Calculations on MnAgZnIn [P4mm] (-0.75% uniaxial strain along [110]) with AM05 yield a V/N of 15.9 Å3/atom.
With TASK, we obtain for orthorhombic GaAlPSb [Pmc2_1, no. 26] an electron effective mass of 0.23 mₑ.
With GGA-PBEsol, we obtain for Cu3Au-type Pt3Ti (remark: doubtful) a mean density of states in a window of roughly ±0.2 eV centred on EF of 0.453 states/eV per atom.
Calculations on rhombohedral Mg2HgZn2O5 [R3m, no. 160] (pressure: 3 GPa) with GGA-PBEsol yield a V/N of 12.4 Å3/atom.